First-principles data

1. SiH$_2$F$_2$(ads) on the mixed Si–Ti termination of C54-TiSi$_2$(131) (unit cell edges a < b < c): detailed balance with unit sticking on r2SCAN+rVV10//rev-vdW-DF2 (remark: the same calculation in rev-vdW-DF2 missed its lab check on binding energies; some starts fell apart, so it may be short-lived) log10(k$_{des}$/s⁻¹) at 200 °C 2.4, log10(k$_{des}$/s⁻¹) at 300 °C 4.9, log10(k$_{des}$/s⁻¹) at 400 °C 6.6
2. wurtzite AlN with Gd on 8.33% of the cation sites, stress-free, one quasi-random Al44Gd4N48 cell, uniform polarization reversal through the layered hexagonal structure: LDA (remark: the same calculation in r2SCAN+rVV10 missed its lab check; real films switch at far lower fields) ideal coercive field from the steepest point of the switching energy profile, forward 26.1 MV/cm, theoretical intrinsic coercivity from the steepest slope of the polarization-reversal path, backward 26.0 MV/cm